According to SOGGA, Pt6In2N (Fm-3m) has a computed electronic band gap of 0.00 eV.
At the DFT (r2SCAN) level, WPtAu (P4/nmm) (remark: without LO-TO splitting) shows a highest phonon wavenumber at q = 0 (without LO–TO splitting) of 219 1/cm.
At the SCAN level, ordered Ge0.25Si0.75 (R-3) ([0001] axis strained uniaxially by -0.5%) shows a density of states N(E) averaged over approximately EF ± 0.2 eV of 0.071 states/eV per atom.
At the DFT (PBEsol) level, ordered In0.25Al0.75P (P-4m2) (remark: without LO-TO splitting) shows a highest phonon wavenumber at q = 0 (without LO–TO splitting) of 450 1/cm.
According to DFT (r2SCAN), Ca3AlO (Pm-3m) ([110] axis strained uniaxially by +1%) has a ⟨dNN⟩ of 2.612 Å.
At the DFT (PBEsol) level, half-Heusler CoNbSb (F-43m) (on the lattice of CoZnSb) shows a density of states N(E) averaged over approximately EF ± 0.2 eV of 1.429 states/eV per atom, a mean magnitude of the group velocity on the Fermi surface of 2.235 10⁵ m/s, a largest local magnetic moment (spin contribution) of 0.000 μB, a Drude ħω_p (rms average over x, y and z) of 4.020 eV and a ρ0λ averaged over transport directions of 9.121 10⁻¹⁶ Ω m².
At the optPBE-vdW level, Ta5W (C2/m) shows a computed electronic band gap of 0.00 eV.
According to vdW-DF-cx, Hg3Te2I2 (I213) has a lowest zone-centre optic mode frequency (negative when imaginary) of 17.05 1/cm.
According to r2SCAN+rVV10, CrB3 (R-3m) (remark: doubtful: it includes the strain energy of another functional's geometry) has a ΔEf of -0.19 eV/atom.
At the r2SCAN+SOC level, Cu2Ga2STe3 (C2) (+2% isotropic strain within the (001) plane) shows a strain energy per atom of 5.964 meV atom⁻¹ and an average in-plane normal stress (+ tensile, − compressive) of 1.879 GPa.
At the HISS level, NbTiSi (P-62m) shows a computed electronic band gap of 0.00 eV.
At the non-SCC DFTB (tight binding) level, SiO2 (P21/c) (-1.5% biaxial strain in the (100) plane) shows a strain energy per atom of 0.290 meV atom⁻¹.